Calculated properties

O-deficient site (V_O) with added F close to the a-Al₂O₃/a-In₃GaZn₂O₈ interface, 6.7 Å into the a-In₃GaZn₂O₈ from interface 2; HSE (remark: one site in one model; the defect moves or rebonds away from this site; its depth differs with its charge); length of the F atom's shortest bond, to Zn (charge state +1): 1.975 Å; intrinsic atomic orbital (IAO) charge of the F atom (charge state +1): -0.67 e